DFT results

nitrogen interstitial close to the amorphous SiO₂/amorphous InGaZnO₄ interface, 1.8 Å into the amorphous InGaZnO4 from interface 2, bonded to 1 Ga + 2 O at charge +3, bonded to 1 In + 1 O + 1 Si + 1 Zn at charge -1 / TASK (remark: one site in one model; the glass itself may hold the carrier; not converged with the cell's size; the same calculation in HSE06 missed its lab check) / transition level above valence band of amorphous InGaZnO4 (+3/+2) 0.52 eV / transition level above valence band of amorphous InGaZnO4 (+2/+1) 0.06 eV